Computed values

Compound, Symmetry, Case, Theory, Result
ScGa2AlO6, "Cm, #8", (001) in-plane biaxial strain of +1.5%, LDA, volume 10.7 Å³ per atom
CoNiSi2, Pmn21, on the lattice of PtNiSi2, r²SCAN, mean distance to the nearest neighbour 2.341 Å; mean distance from the Co site to its 10 nearest neighbours 2.585 Å
Li5In4, "P-3m1, #164", uniaxial strain ∥ [11-20]: +0.8%, PBEsol, volume 18.8 Å³ per atom
Hg2AsF, "R3m, #160", -, PET-MAD-S 1.6 (machine-learned potential), elastic constant C11 66.58 GPa; elastic constant C12 66.85 GPa; elastic constant C13 20.02 GPa; elastic constant C33 33.48 GPa; elastic constant C44 6.49 GPa
GaN, "P-6m2, #187", -, LDA, density of states within about 0.2 eV of the Fermi level 0.299 states/eV per atom; mean Fermi velocity 4.873 10⁵ m/s; energy relative to the wurtzite structure 938.0 meV/atom
LaSn3, "Pm-3m, #221", at the lattice parameters of LaPb3, PBE, mean distance to the nearest neighbour 3.519 Å; mean distance from the Sn site to its 12 nearest neighbours 3.519 Å
HfZrSi2, "P2_1/c, #14", uniaxial strain ∥ [001]: +3%, PBEsol, lattice constant a 6.417 Å; lattice constant b 6.826 Å; lattice constant c 6.646 Å; density 7.855 g/cm³; mean distance to the nearest neighbour 2.562 Å; shortest distance from Hf to its first shell of neighbours 2.696 Å
Ca2PH, "P-6m2, #187", external pressure of 6 GPa, r²SCAN, electron effective mass 1.43 electron masses
ilmenite KSbO3, -, -, r²SCAN, theoretical band gap 3.54 eV
Zn2LaTaN4, I-4m2, -, PET-OMat-S (machine-learned potential), volume 13.5 Å³ per atom
Sn3SiO8, "Cmmm, #65", -, GLLB-SC, hole mass (harmonic mean over directions) 1.509 m_e
TiNb2MoN4, "P3m1, #156", (11-20) in-plane biaxial strain of -1%, r²SCAN, volume 10.2 Å³ per atom